Computed values

Calculations on a TaS2 contact to monolayer ZrS2 with r2SCAN+rVV10 with HSE06 band edges (remark: this method failed a lab check: a barrier's change between two contacts, against spectra) yield an electron barrier of 1.02 eV and a hole barrier of 0.970 eV.
Calculations on Mo on a BP (001) substrate with r²SCAN yield an interface energy of 1.15 J/m².
Calculations on In2AlN3 [#36] with derived from HSE06 and from an estimate of the branch point (r2SCAN+rVV10) yield a shifted height of the branch point above the conduction-band bottom of 0.136 eV.
With HSE06 + spin-orbit coupling, we obtain for the AlAs–Zn0.6875Cd0.1875Mg0.125S0.75Te0.25 heterointerface, strained to GaAs (110) a hole barrier from the first layer into the second of 0.410 eV, a theoretical first layer's gap of 1.97 eV and a theoretical second layer's gap of 2.09 eV.
Calculations on a film of TiAl (110) on tetragonal HfO2 (001) with r2SCAN+rVV10 yield a shortest distance across of 1.89 Å and an interface dipole of 0.00503 eV.
Calculations on I41/amd YSi2(001) on I-42d ZnGeP2(110), fit 2 with r2SCAN+rVV10 (remark: this method failed a lab check: work of separation) yield a work of separation of 1.29 J/m².
Calculations on AgCuAl2Te4 [I-4] with an optimally tuned hybrid (PBE-based) yield a tuned share of exact exchange at short range of 34.1 % and a spread of the Wannier function that it's tuned on of 3.15 Å².
Calculations on a film of LaTe (100) on RhSi (100) with r2SCAN+rVV10 yield a work of separation of 2.02 J/m², a shortest distance across of 2.79 Å and a contact potential of -1.84 eV.
With r²SCAN, we obtain for La5Si3 on a Si (111) substrate an interface energy of 0.145 J/m².
With r2SCAN+rVV10 with HSE06 band edges, we obtain for a vertical MoTeS/GaSe heterostructure of monolayers (remark: this method failed a lab check: barrier for holes) a hole barrier from the lower sheet into the upper of -0.138 eV.
Calculations on monolayer MoSi2N4 on TiTe2 with r2SCAN+rVV10 yield a unrelaxed work of separation of 0.278 J/m², a spacing of 3.54 Å, a work function of the contact of 5.02 eV and a change of vacuum level on adding the sheet of -0.162 eV.
With r2SCAN+rVV10, we obtain for an As (0001) contact to monolayer SnS2 a unrelaxed work of separation of 0.336 J/m², a spacing of 2.91 Å, a work function of the contact of 4.25 eV and a change of vacuum level on adding the sheet of 0.880 eV.
Calculations on a film of TaS2 (0001) on WS2 (0001) with r2SCAN+rVV10 (remark: this method failed a lab check: work of separation) yield a work of separation of 0.421 J/m².
With r²SCAN, we obtain for the (11-24) surface plane of MnFeGa [#194] a work function of 4.3 eV.
With r²SCAN, we obtain for Mn2Fe3Ga3 [Cm] a bulk modulus of 119 GPa.
With r2SCAN+rVV10, we obtain for C2/m Pt3Si(10-1) on Fm-3m TaN(100) a work of separation of 2.64 J/m², a shortest distance across of 2.47 Å and a contact potential of 2.09 eV.
Calculations on a film of Pd4Se (100) on InGaN2 (100) [wurtzite (11-20)] with r2SCAN+rVV10 (remark: this method failed a lab check: work of separation) yield a work of separation of 2.66 J/m².
With r2SCAN+rVV10 with HSE06 band edges, we obtain for the BAs (110)/MgPdF6 (01-12) interface a valence offset (film less substrate) of 2.57 eV and a conduction offset (film less substrate) of 0.0865 eV.
With r2SCAN+rVV10, we obtain for a film of PrMg2 (111) on bcc W (100), lattice match 3 a work of separation of 3.27 J/m², a shortest distance across of 2.82 Å and a contact potential of -1.20 eV.
Calculations on a film of AlInAs2 (100) [zincblende (110)] on Li3TaO4 (001), lattice match 2 with r2SCAN+rVV10 yield a work of separation of 0.865 J/m², a shortest distance across of 1.75 Å and an interface dipole of 1.35 eV.
With r2SCAN+rVV10, we obtain for P63/mmc Nd(0001) on Fm-3m LaSe(100) a work of separation of 1.50 J/m², a shortest distance across of 2.98 Å and a contact potential of 1.15 eV.
Calculations on P-31c Ti3O(0001) on Fm-3m Al(111) with r2SCAN+rVV10 yield a work of separation of 3.62 J/m², a shortest distance across of 2.60 Å and a contact potential of 0.622 eV.
Calculations on a film of SrPd2 (111) on Ni3Si (111) with r2SCAN+rVV10 yield a work of separation of 2.37 J/m², a shortest distance across of 2.41 Å and a contact potential of -2.32 eV.
Calculations on Ga2O3 (11−20) (corundum type) covered by Ru (0001) with r2SCAN+rVV10 yield a spacing of 2.04 Å.
Calculations on Fm-3m TaC(100) on Fm-3m TiN(100), fit 2 with r2SCAN+rVV10 yield a work of separation of 1.14 J/m², a shortest distance across of 2.28 Å and a contact potential of 0.756 eV.
Calculations on Pb (100)/RbCaF3 (100) with r2SCAN+rVV10 with HSE06 band edges (remark: this method failed a lab check: a barrier's change between two metals on one substrate) yield an electron barrier of 3.67 eV and a hole barrier of 5.04 eV.
Calculations on an Ir (111) contact to monolayer GaTe with r2SCAN+rVV10 with HSE06 band edges (remark: this method failed a lab check: a barrier's change between two contacts, against spectra) yield an electron barrier of 0.818 eV and a hole barrier of 1.30 eV.
With r²SCAN, we obtain for Ir2Si on a Si (100) substrate an interface energy of 0.0640 J/m².
Calculations on a film of tetragonal GeO2 (110) on RuSe2 (100) with r2SCAN+rVV10 yield a work of separation of 1.28 J/m², a shortest distance across of 2.36 Å and an interface dipole of 1.68 eV.
With r2SCAN+rVV10, we obtain for a film of monoclinic Al2O3 (100) on AlSb (110) a work of separation of 0.219 J/m², a shortest distance across of 3.35 Å and an interface dipole of 0.0767 eV.
With HSE06 + spin-orbit coupling, we obtain for the InAlAs (In content 56.25%)–In0.6875Ga0.3125As0.3125P0.6875 heterointerface, strained to InP (001) an electron barrier from the first layer into the second of -0.199 eV, a hole barrier from the first layer into the second of -0.00787 eV, a theoretical first layer's gap of 1.29 eV and a theoretical second layer's gap of 1.09 eV.
Calculations on the Ba0.5Pb0.5Hf0.25Ti0.75O3–PbSn0.25Ti0.75O3 heterointerface, strained to BiSc0.75In0.25O3 (001) with a dielectric-dependent hybrid + spin-orbit coupling (remark: this method failed a lab check: barrier for electrons) yield an electron barrier from the first layer into the second of 0.0397 eV.